Formula	Space group	Functional	Mean electronic relative permittivity	Long-wavelength refractive index (mean over directions)
Mg2Cd2Zn2Se5S	C2	r²SCAN	5.485	2.342